Simulation summary

the aqueous cleavage of the Si-O bond of Si(OH)2F-OSiH3 (a cluster model of SiO2) by F⁻, 4 further explicit waters, etchant at 1 mol/L, associative path | PBE0-D3(BJ)/SMD//B3LYP-D4 (remark: this method missed its lab check) | Gibbs energy of the reactant complex relative to the separated reactants (25 °C) -8.3 kJ/mol | Gibbs energy of the first transition state relative to the separated reactants (Si-F forms, 25 °C) 19.9 kJ/mol | Gibbs energy of the intermediate relative to the separated reactants (adduct, 25 °C) 1.2 kJ/mol | Gibbs energy of the second transition state relative to the separated reactants (Si-O breaks, 25 °C) 56.5 kJ/mol | Gibbs energy of the product complex relative to the separated reactants (25 °C) 15.5 kJ/mol
splitting of N₂* into 2 N* on Si-terminated NbSi₂(101̄2) with Si precoverage of 15.6 per nm², 1.53 nm² surface supercell | RPBE//rev-vdW-DF2 (remark: the surface itself rearranges; the layer rearranges into a lower form than its reference; an adsorbed state may be short-lived; the layer has a lower arrangement that the search missed; the barrier may be far too high, as the path may not begin at the reactant's lowest pose; the layer is metastable) | activation barrier from the adsorbed reactant 1.94 eV
α-quartz SiO₂(0001) with a silanol number of 9.7 OH/nm² (all geminal), etch step (*O)SiCl3 + HCl(g) → *OH + SiCl4(g) (HCl breaking the last Si-O back bond; once the site has reacted with 1 HCl), 1.44 nm² supercell | rev-vdW-DF2//r²SCAN+rVV10 (remark: not checked against measurements) | adsorption energy before reaction (negative if bound) -0.33 eV | reaction energy (from the separated reactants to the separated products) -0.08 eV | reaction energy (from the separated reactants to the adsorbed products, before desorption) -0.56 eV | desorption energy of the gaseous product 0.49 eV
SiCl₂F(a) → SiClF(a) + Cl(a) on CoSi₂(110)-Co/Si | RPBE//rev-vdW-DF2 | activation barrier from the adsorbed reactant 0.17 eV
reactant complex of the gas-phase ligand exchange PtH(CH3)(cod) + BH3 → PtH2(cod) + BH2CH3, singlet; cod: 1,5-cyclooctadiene | ωB97X-D3(BJ) | B-C distance (bond that the reaction forms) 3.04 Å | B-C Mayer bond order (bond that the reaction forms) 0.00
otherwise H-covered 2×1 surface of 3C-SiC(001), reaction CH3* → CH2* + H* (decomposition of an adsorbed fragment; the group's H moves to a surface Si atom that is bonded to its site) at the two atoms of one dimer (Si-CH3 and bare Si), surface cell area 1.52 nm² | ωB97M-V//r²SCAN+rVV10 (remark: r2SCAN+rVV10 missed its lab check on barriers) | activation barrier 2.49 eV | reverse barrier 1.93 eV
amorphous In-Ga-Zn oxide (In:Ga:Zn = 1:4:1), O atom (neighbours Ga at 1.92 Å (which has 5 O), Ga at 1.95 Å (3 O), Zn at 2.04 Å (4 O), Ga at 2.14 Å (6 O); 2.47 Å from the defect) at an O vacancy holding two H (charge 0; as two H on metals; the missing O was bonded to 1 In, 1 Ga and 1 Zn; nearest metals Ga at 1.7 Å, Zn at 2.1 Å, In at 2.3 Å, Ga at 3.3 Å and Ga at 3.7 Å) | HSE06 ΔSCF on r²SCAN geometries (remark: not checked against measurements; a learned potential made the glass) | core-level O 1s binding-energy shift (relative to its element's mean in the defect-free film) 0.50 eV
m-phase HfO₂(001) contacted on both sides by Ti₃AlC(001), O atom (bonded to 3 Hf at 2.01 to 2.22 Å; 2.9 Å from the defect's centre; 4.8 Å into the monoclinic HfO2(001) from the electrode's outer plane) at Cl on O's site (2.2 Å into the monoclinic HfO2(001) from the electrode's outer plane) in a stack | LAK ΔSCF on r²SCAN geometries (remark: atoms' shifts narrowly missed their lab check; one small model of the interface; the stack's own moments are left out; the oxide's binding energies are probably too high) | core-level O 1s binding energy (from the Fermi level, calibrated to one measured line) 531.43 eV
reaction Ru(EtCp)(dmpd)* → Ru(EtCp)* + dmpd* on Ru(10-15) precovered with 1.2 dmpd per nm², 1.69 nm² cell, dmpd: 2,4-dimethylpentadienyl | RPBE//rev-vdW-DF2 (remark: the clean surface was searched harder than the layer) | energy of the transition state less that on the clean surface, both relative to the gas 3.49 eV
AlN(0001) with 0.75 ML F (three per four top-layer Al atoms), recoil ejection of AlF from the surface, kick along the outward surface normal applied to AlF as a unit, bridging ligands included, 3 Al-N, 1 Al-F and 1 F-Al surface bonds, Al 1.69 Å beneath the topmost atom, 1.00 nm² supercell, T = 0 K | RPBE on r²SCAN geometries (remark: not checked against measurements) | frozen-atom removal energy (to take neutral AlF far away with every atom frozen) 10.03 eV
cubic AlRu [No. 221], vacancy-assisted Bi migration, on the Ru sublattice, in a pair with one Ru vacancy | r²SCAN (remark: not checked against measurements; an upper bound; activation energies built on it missed their lab check) | migration barrier (in all three dimensions) 2.47 eV | top of the highest hop in which the guest moves (above the lowest guest-vacancy pair) 1.93 eV
an α-In2Se3-type monolayer of In2S2Se (S-In-S-In-Se from the bottom), the polar form is the one with its fourfold metal below, uniform polarization reversal at fixed lattice, starting with the fourfold metal below and sixfold above, s is the path length over all atoms | r²SCAN+rVV10 (remark: not checked against measurements) | electrostatic potential step at s = 4.89 Å (vacuum above minus below) 1.73 V
cubic ordered Ga₀.₈₇₅Al₀.₁₂₅As [No. 216], point defect Hf_Ga, ordered alloy, site 24g, 4 × As at ⟨d⟩ = 2.46 Å, μi = μi(elemental) for every species | r²SCAN with HSE06 band edges (remark: not checked against measurements) | formation energy with Fermi level in mid gap 0.57 eV | most stable charge with Fermi level in mid gap 1 e
one Au atom adsorbed on the Co(0001) slab with an applied equibiaxial tensile strain of 3% | RPBE | distance to the nearest Co atom (at the easiest hop's saddle) 2.54 Å | height above the clean surface's outermost atom (at the easiest hop's saddle) 2.14 Å | Bader charge (at the easiest hop's saddle) -0.36 e | magnitude of its Hirshfeld spin moment (at the easiest hop's saddle) 0.08 μB
amorphous In-Ga-Zn-O (In:Ga:Zn = 1:3:6), O atom (bonded to 1 Ga and 3 Zn at 1.87 to 2.04 Å), pristine structure from quench run 7 | r²SCAN (remark: such values missed their lab check; a learned potential made the glass) | quadrupole coupling C_Q of ¹⁷O -3.21 MHz | field-gradient asymmetry η 0.36
cubic SrTiO3 (Pm-3m) with Hf on 3.7% of the Ti sites (6.2×10²⁰ cm⁻³), periodic array of neutral dopants, at the undoped r2SCAN lattice, no spin-orbit coupling | r²SCAN (remark: not checked against measurements) | calculated band gap of the undoped host 2.279 eV
bare Si(111), with adatoms and rest atoms (2×2), etch step COF2(g) → COF (on 1 Si) + F (on 1 Si) (COF2 breaking its C-F bond), 1.54 nm² cell | rev-vdW-DF2//r²SCAN+rVV10 (remark: not checked against measurements) | adsorption energy before reaction (negative if bound) -0.23 eV | reaction energy (from the separated reactants to the product) -3.17 eV
the aqueous equilibrium [In(C5H7O2)(H2O)4]²⁺ + C5H7O2⁻ ⇌ [In(C5H7O2)2(H2O)2]⁺ + 2 H2O, ligand, in any protonation state: acetylacetonate | r²SCAN-D4/SMD//B3LYP-D4 with no outer waters (remark: the same calculation in ωB97M-V/SMD missed its lab check; the method's mean absolute error on like measurements is 10.1 log units; a structure keeps a stray imaginary mode) | log10 of the binding constant at 25 °C 17.2
bare alpha-Al₂O₃ (11̄02), surface Al atom (bonded to 5 O, and to O of the adsorbate; 0.1 Å below the adsorbate-free surface's top heavy atom; one of 2 alike) beside intact adsorbed acetic acid, surface coverage 0.82 nm⁻² | r²SCAN ΔSCF on r²SCAN+rVV10 geometries (remark: its calibration, in a metal, may not carry over; at best metastable, as a reacted form is lower) | core-level Al 2p3/2 binding energy (from the vacuum level of the adsorbate-free surface, calibrated to one measured line) 79.16 eV
amorphous oxide of In and Zn in the atomic ratio 1:1, O atom (neighbours Zn at 1.91 Å (which has 4 O), In at 2.12 Å (5 O), In at 2.13 Å (6 O), In at 2.52 Å (4 O); 3.52 Å from the defect) at an O vacancy holding one H (charge -1; as H on metal; the missing O was bonded to 3 In; nearest metals In at 2.1 Å, In at 2.2 Å, In at 2.3 Å, Zn at 3.1 Å and Zn at 3.2 Å) | HSE06 on r²SCAN geometries (remark: such values missed their lab check; a learned potential made the glass; it may ionize in a larger cell; metals trap two of the electrons, and in HSE06 such forms are almost never as stable as charge +1) | quadrupole coupling C_Q of ¹⁷O -2.85 MHz | field-gradient asymmetry η 0.79
amorphous In-Ga-Zn-O (In:Ga:Zn = 1:3:2), O atom (bonded to 2 In and 1 Ga; 3.21 Å from the defect) at interstitial H (charge +1; as a hydroxyl; nearest metals Ga at 2.5 Å, Ga at 2.5 Å, Ga at 3.3 Å, Zn at 3.4 Å and Ga at 3.5 Å) | HSE06 on r²SCAN geometries (remark: such values missed their lab check; a learned potential made the glass) | quadrupole coupling C_Q of ¹⁷O 5.95 MHz
monoclinic HfO₂, F_O-Si_Hf, charge 0, spin 1/2, on the O site with 3 Hf at a mean 2.08 Å, about C1 symmetry, nucleus: Hf with 7 O at 2.03 to 2.24 Å, 3.48 Å from the atom with the most spin | PBEsol on HSE06 geometries | net spin on the atom (in its Voronoi cell) 0.007 electrons
clean W(110), C atom (bonded to 3 H and N; one of 8 alike) of intact adsorbed Ti(NMe2)4, surface coverage 0.88 nm⁻² | r²SCAN on r²SCAN+rVV10 geometries (remark: at best metastable, as a reacted form is lower) | Bader charge of C (ground state) 0.46 e | range of the initial-state C 1s shifts over the like atoms (highest less lowest) 0.52 eV
amorphous In-Ga-Zn oxide (In:Ga:Zn = 3:1:1), O atom (neighbours Ga at 1.87 Å (which has 4 O), In at 2.18 Å (5 O), In at 2.26 Å (3 O), In at 2.34 Å (6 O); 2.45 Å from the defect) at an O vacancy (charge 0; the missing O was bonded to 2 In and 1 Ga; nearest metals In at 1.4 Å, Ga at 1.8 Å, In at 2.9 Å, In at 3.3 Å and Zn at 3.5 Å), 1 eV broadening, energy scale calibrated to ZnO's measured peak | r²SCAN with half a core hole (remark: such values missed their lab check; a learned potential made the glass; includes a lasting rearrangement of the glass) | peak energy of the O K-edge absorption (5th of 5 peaks) 546.1 eV